Computed values

Si(111):CH3 (1 ML, atop every top Si), one impact of a neutral 50 eV Ar atom, incident along the normal, aimed at a point 0.1 Å from the highest Si atom, on a line that passes 0.96 Å from H 2.3 Å above the top and 0.99 Å from H 2.3 Å above the top, slab at 0 K, depths below the host's highest atom, negative above it
functional: r2SCAN molecular dynamics
remark: one trajectory, not a mean
distance from the projectile to its nearest atom (at 0.8 fs): 3.17 Å
distance from the projectile to its nearest atom (at 5 fs): 2.56 Å
distance from the projectile to its nearest atom (at 9.2 fs): 2.00 Å
distance from the projectile to its nearest atom (at 13.7 fs): 1.60 Å
distance from the projectile to its nearest atom (at 14.7 fs): 1.52 Å
distance from the projectile to its nearest atom (at 19.7 fs): 1.38 Å